First-principles data

alpha-quartz silicon(IV) oxide, F–H defect pair (F(i)–H(i)), most stable geometry for each charge state by HSE (remark: the pair may not be bound; not checked against measurements) → ε(0/2−) − Ev 6.55 eV, dε(0/-2)/dP, referenced to the VBM -23 meV/GPa, pressure coefficient of EC − ε(0/-2) 128 meV/GPa
one Mo interstitial in hydrogenated amorphous silicon carbide, a-SiC:H, at 42% H, cell average, taking the minimum-energy configuration from each cell by PBEsol on r2SCAN geometries (remark: not checked against measurements; the glass is a bond-switching model; this method may prefer other sites; inside a band) → ε(2+/+) − Ev -0.13 eV
beta-trisilicon tetranitride [P63/m, #176], Sb-on-Si substitution by r2SCAN with HSE06 band edges (remark: an unsure finite-size correction; a charge may not be stable; the host's gap may be too narrow; this method missed its lab check) → ε(2−/3−) − Ev 5.22 eV, Ec − ε(2−/3−) 0.55 eV
4H-carborundum [P63mc, #186], Ag-on-Si substitution, hexagonal Si site, spin moment 2 μB in charge state +1 and 3 μB in charge state 0 by HISS (remark: this method missed its lab check) → ε(+/0) − Ev 0.42 eV, Ec − ε(+/0) 3.26 eV
Cl adatom on free-standing monolayer MoSi2N4 by HSE (remark: such values missed their lab check) → ε(+/0) − Ev -0.16 eV, Ec − ε(+/0) 2.44 eV, ε(+1/0) vs. vacuum -5.96 eV, ε(0/−) − Ev 0.81 eV, Ec − ε(0/−) 1.47 eV, ε(0/-1) vs. vacuum -4.98 eV
tetragonal perovskite barium titanium oxide, Al-on-Ti substitution by DD-RSH-CAM (remark: the perfect host is probably unstable at 0 K; this method missed its lab check) → ε(+/−) − Ev 1.31 eV, Ec − ε(+/−) 3.03 eV
diamond cubic elemental silicon [Fd-3m, #227], Pt–H defect pair (Pt(Si)–H(i)), μ_tot(q = 0) = 1 μB, μ_tot(q = -1) = 0 μB by r²SCAN (remark: the spin is unsure; this method missed its lab check) → ε(0/−) − Ev 0.54 eV, Ec − ε(0/−) 0.24 eV
zinc-blende gallium monoarsenide, Ta-on-Ga substitution by r2SCAN with HSE06 band edges (remark: spin-orbit coupling matters here, and is left out; less sure for a partly filled d or f shell) → ε(+/0) − Ev 0.54 eV, Ec − ε(+/0) 0.82 eV
Br on S's site in free-standing monolayer 2H-WS2 by r2SCAN+rVV10 with spin–orbit coupling (remark: such values missed their lab check) → ε(+/0) − Ev 1.03 eV, Ec − ε(+/0) 0.68 eV, ε(+1/0) vs. vacuum -4.69 eV, ε(0/−) − Ev 1.89 eV, Ec − ε(0/−) -0.18 eV, ε(0/-1) vs. vacuum -3.83 eV
vacancy–substitutional complex V_Te–Mn_Mo in a freestanding 2H-MoTe2 sheet by r2SCAN+rVV10 with spin–orbit coupling (remark: such values missed their lab check) → ε(−/2−) − Ev 1.46 eV, Ec − ε(−/2−) -0.43 eV, ε(-1/-2) vs. vacuum -3.48 eV
zinc-blende Si0.5Ge0.5, B interstitial defect, ordered alloy, total magnetic moment 1 μB for q = 0 and 0 μB for q = -1, metastable configuration for q = -1 by HISS (remark: one charge is never the lowest (negative U); this method missed its lab check) → ε(0/−) − Ev 1.21 eV, Ec − ε(0/−) 0.14 eV
cubic dysprosium(III) oxide, Mo-on-Dy substitution, substitutional site 8a, coordination number 6 with O ligands, mean bond length at the site 2.28 Å by DD-RSH-CAM (remark: less sure for a partly filled d or f shell; the host's gap may be too wide) → ε(3+/2+) − Ev 2.48 eV, Ec − ε(3+/2+) 4.26 eV, ε(2+/+) − Ev 3.30 eV, Ec − ε(2+/+) 3.43 eV, ε(+/0) − Ev 4.04 eV, Ec − ε(+/0) 2.70 eV
triclinic ordered GeSe0.75S0.25 [P-1, #2], Cl interstitial defect, ordered phase of the alloy by HSE (remark: a lower state may be missing; this method missed its lab check) → ε(+/−) − Ev 0.64 eV, Ec − ε(+/−) 0.82 eV
free-standing phosphorene monolayer with O at one P site by r2SCAN+rVV10 (remark: such values missed their lab check) → ε(+/0) − Ev -0.28 eV, Ec − ε(+/0) 1.31 eV, ε(+1/0) vs. vacuum -5.47 eV, ε(0/−) − Ev 0.80 eV, Ec − ε(0/−) 0.24 eV, ε(0/-1) vs. vacuum -4.40 eV
cubic indium monoarsenide [F-43m, #216], Cl-on-As substitution by r2SCAN+rVV10 with HSE06 band edges + a hydrogenic model with r2SCAN's band mass (remark: spin-orbit coupling matters here, and is left out; this method missed its lab check) → ε(2+/+) − Ev 0.41 eV, Ec − ε(2+/+) 0.01 eV, ε(+/0) − Ev 0.42 eV, Ec − ε(+/0) 0.00 eV
beta-gallia, Mo interstitial defect by DD-RSH-CAM (remark: a lower state may be missing; less sure for a partly filled d or f shell; an unsure finite-size correction; the host's gap may be too wide; this method missed its lab check) → ε(6+/5+) − Ev 1.52 eV, Ec − ε(6+/5+) 4.22 eV